DFT results

## B$_{2}$Mo in P6$_{3}$/mmc, #194, V$_{\mathrm{Mo}}^{0}$ defect, in the boron-rich limit, using a cell of 48 atoms
DFT (LDA) results
remark: doubtful: it includes the strain energy of another functional's geometry
E$_{f}$: 2.34 eV

## B2 ClCs, (110)-oriented surface, 11.5 Å thin film
PBE+D3(BJ) results
remark: doubtful: it includes the strain energy of another functional's geometry
specific surface energy: 0.25 J/m^2